Computed values

When C6H8BaN6O8 in P-1 is calculated with r2SCAN+rVV10, the effective hole mass for density of states calculations is 16 m0, the Nv at 300 K is 1.6e+21 cm⁻³ and the energy separation between the two highest valence bands is 0.01 eV.

When Cu2O7Se2 in Pba2 is calculated with r2SCAN+rVV10, the effective hole mass for density of states calculations is 8.9 m0, the Nv at 300 K is 6.7e+20 cm⁻³ and the energy separation between the two highest valence bands is 0.00 eV.